First-principles data

According to r²SCAN, Tc3Fe2Si3 in No. 193 has a D_calc of 8.24 g cm⁻³, an energy above the convex hull of competing phases of -64 meV atom⁻¹, a cohesive energy (E_coh) of 5.72 eV per atom and a DOS at EF of 0.52 per eV per atom. At the r²SCAN level, BaAg2SnS4 in I222 shows a D_calc of 4.90 g cm⁻³, an energy above the convex hull of competing phases of -44 meV atom⁻¹ and a cohesive energy (E_coh) of 3.79 eV per atom. As measured, it has a density of 5.003 g/cm³ (orthorhombic, single crystal, X-ray density). At the r²SCAN+U level, Sr7Cu8PdO16 in C2/m shows a D_calc of 5.94 g cm⁻³ and an energy above the convex hull of competing phases of 86 meV atom⁻¹. According to r²SCAN, LiMg2 in P-3m1 has a D_calc of 1.41 g cm⁻³, an energy above the convex hull of competing phases of 41 meV atom⁻¹, a cohesive energy (E_coh) of 1.68 eV per atom and a DOS at EF of 0.39 per eV per atom. At the r²SCAN level, Sr3Sc4O9 in No. 146 shows a D_calc of 4.45 g cm⁻³, an energy above the convex hull of competing phases of 39 meV atom⁻¹ and a cohesive energy (E_coh) of 6.47 eV per atom. At the r²SCAN level, Cu7Al3 in C2/m shows a D_calc of 7.13 g cm⁻³, an energy above the convex hull of competing phases of 25 meV atom⁻¹, a cohesive energy (E_coh) of 4.00 eV per atom and a DOS at EF of 0.25 per eV per atom. According to r²SCAN, MgSnAsP in No. 24 has a D_calc of 3.94 g cm⁻³, an energy above the convex hull of competing phases of 3 meV atom⁻¹ and a cohesive energy (E_coh) of 3.21 eV per atom. At the r²SCAN0 level, Ba7Sr8CrO16 in No. 12 shows a D_calc of 5.57 g cm⁻³ and an energy above the convex hull of competing phases of 80 meV atom⁻¹. According to r²SCAN+rVV10, InAlN2 in P3m1 has a D_calc of 5.49 g cm⁻³, an energy above the convex hull of competing phases of 125 meV atom⁻¹ and a cohesive energy (E_coh) of 4.78 eV per atom. At the r²SCAN level, Dy2InSe in No. 63 shows a D_calc of 8.38 g cm⁻³, an energy above the convex hull of competing phases of -13 meV atom⁻¹ and a DOS at EF of 0.43 per eV per atom. According to r²SCAN, Hf16Mo16C31F in No. 160 (without spin polarization) has a D_calc of 10.81 g cm⁻³, a cohesive energy (E_coh) of 7.25 eV per atom and a DOS at EF of 0.153 per eV per atom. According to r²SCAN, AcBi3S6 in No. 11 has a D_calc of 6.37 g cm⁻³, an energy above the convex hull of competing phases of -13 meV atom⁻¹ and a cohesive energy (E_coh) of 3.76 eV per atom. According to r²SCAN, ScOsB2 in No. 62 has a D_calc of 9.47 g cm⁻³, an energy above the convex hull of competing phases of -22 meV atom⁻¹, a cohesive energy (E_coh) of 6.87 eV per atom and a DOS at EF of 0.32 per eV per atom. At the r²SCAN level, Hf3P in No. 82 shows a D_calc of 12.40 g cm⁻³, an energy above the convex hull of competing phases of 13 meV atom⁻¹, a cohesive energy (E_coh) of 6.47 eV per atom and a DOS at EF of 0.47 per eV per atom. At the r²SCAN level, LiGdCu2Sb2 in No. 164 shows a D_calc of 7.49 g cm⁻³, an energy above the convex hull of competing phases of 12 meV atom⁻¹, a cohesive energy (E_coh) of 3.70 eV per atom and a DOS at EF of 0.07 per eV per atom. At the r²SCAN+U level, Ba3Ru2O9 in No. 166 shows a D_calc of 6.53 g cm⁻³, an energy above the convex hull of competing phases of 28 meV atom⁻¹ and a DOS at EF of 0.39 per eV per atom. According to r²SCAN+rVV10, Pd3InSnSe2 in No. 166 has a D_calc of 8.61 g cm⁻³, an energy above the convex hull of competing phases of 106 meV atom⁻¹, a cohesive energy (E_coh) of 4.01 eV per atom and a DOS at EF of 0.59 per eV per atom. According to r²SCAN+D4, SbSe2 in No. 166 has a D_calc of 5.88 g cm⁻³, an energy above the convex hull of competing phases of 48 meV atom⁻¹ and a DOS at EF of 0.43 per eV per atom. At the r²SCAN level, Sc5Si3 in No. 193 shows a D_calc of 3.26 g cm⁻³, an energy above the convex hull of competing phases of -90 meV atom⁻¹, a cohesive energy (E_coh) of 5.08 eV per atom and a DOS at EF of 0.60 per eV per atom. As measured, it has a density of 3.3 g/cm³ (Mn5Si3 type). At the r²SCAN+rVV10 level, MgB4 in No. 62 shows a D_calc of 2.53 g cm⁻³, an energy above the convex hull of competing phases of -3 meV atom⁻¹ and a cohesive energy (E_coh) of 5.58 eV per atom. When it is measured, the density is 2.495 g/cm³ (pycnometry). According to r²SCAN, Co4Ni12Si31 in No. 160 (without spin polarization) has a D_calc of 4.94 g cm⁻³, a cohesive energy (E_coh) of 5.05 eV per atom and a DOS at EF of 0.183 per eV per atom. At the r²SCAN level, HfAsSe in No. 71 shows a D_calc of 9.14 g cm⁻³, an energy above the convex hull of competing phases of 7 meV atom⁻¹, a cohesive energy (E_coh) of 5.14 eV per atom and a DOS at EF of 0.14 per eV per atom. According to r²SCAN, Zr5Sn3P in No. 193 has a D_calc of 7.34 g cm⁻³, an energy above the convex hull of competing phases of -72 meV atom⁻¹, a cohesive energy (E_coh) of 5.55 eV per atom and a DOS at EF of 0.42 per eV per atom. At the r²SCAN level, NbPt3 in Pmmn shows a D_calc of 17.93 g cm⁻³, an energy above the convex hull of competing phases of -78 meV atom⁻¹ and a DOS at EF of 0.56 per eV per atom.